First-principles data

VTaLaBaO6 (F-43m) | DFT-r2SCAN | crystal density 7.68 g/cm^3 | decomposition energy (negative if stable) 47 meV per atom | cohesive energy 6.78 eV per atom
Ti3Te7 (P-3) | r2SCAN+rVV10 | crystal density 6.16 g/cm^3 | decomposition energy (negative if stable) 75 meV per atom | cohesive energy 3.90 eV per atom | N(E_F) 0.56 per eV per atom
SnIn2Ba2N4 (C2/m) | DFT-r2SCAN | crystal density 5.75 g/cm^3 | decomposition energy (negative if stable) 77 meV per atom | cohesive energy 3.89 eV per atom | N(E_F) 0.23 per eV per atom
HfGaSbO6 (P-31c) | r2SCAN+rVV10 | crystal density 6.78 g/cm^3 | decomposition energy (negative if stable) 311 meV per atom | cohesive energy 5.51 eV per atom
WMn2O7 (Immm) | r2SCAN+U+rVV10 | crystal density 6.14 g/cm^3 | decomposition energy (negative if stable) 217 meV per atom
SnAuCs2 (I-4c2) | DFT-r2SCAN | crystal density 5.64 g/cm^3 | decomposition energy (negative if stable) 42 meV per atom | cohesive energy 2.35 eV per atom
Ca2BaO3 (P-3m1) | DFT-r2SCAN | crystal density 4.64 g/cm^3 | decomposition energy (negative if stable) 63 meV per atom | cohesive energy 5.46 eV per atom
SnGeC (Cmmm) | DFT-r2SCAN | crystal density 4.92 g/cm^3 | cohesive energy 4.82 eV per atom | N(E_F) 0.014 per eV per atom
VInNdN3 (Pca21) | DFT-r2SCAN | crystal density 6.55 g/cm^3 | decomposition energy (negative if stable) 40 meV per atom | N(E_F) 0.09 per eV per atom
Ga2ZrSi (I4/mmm) | DFT-r2SCAN | crystal density 6.45 g/cm^3 | cohesive energy 4.40 eV per atom | N(E_F) 0.484 per eV per atom
CrTaTi (P3m1) | DFT-r2SCAN | crystal density 9.63 g/cm^3 | decomposition energy (negative if stable) 129 meV per atom | cohesive energy 5.25 eV per atom | N(E_F) 0.83 per eV per atom
Cu2CoGeAs3 (C2/m) | r2SCAN+rVV10 | crystal density 7.33 g/cm^3 | decomposition energy (negative if stable) 102 meV per atom | cohesive energy 3.86 eV per atom | N(E_F) 0.17 per eV per atom
Ti2MoMn2AlC4 (P-6m2) | DFT-r2SCAN | crystal density 5.87 g/cm^3 | decomposition energy (negative if stable) 37 meV per atom | cohesive energy 6.05 eV per atom | N(E_F) 0.38 per eV per atom
PbSr3Se4 (Pm-3m) | r2SCAN+rVV10 | crystal density 5.43 g/cm^3 | decomposition energy (negative if stable) -1 meV per atom | cohesive energy 4.43 eV per atom
Al3AuMg (Cmcm) | DFT-r2SCAN | crystal density 5.64 g/cm^3 | cohesive energy 3.39 eV per atom | N(E_F) 0.399 per eV per atom
IrSnO4 (P2/m) | r2SCAN+rVV10 | crystal density 9.23 g/cm^3 | decomposition energy (negative if stable) 11 meV per atom | cohesive energy 5.20 eV per atom | N(E_F) 0.24 per eV per atom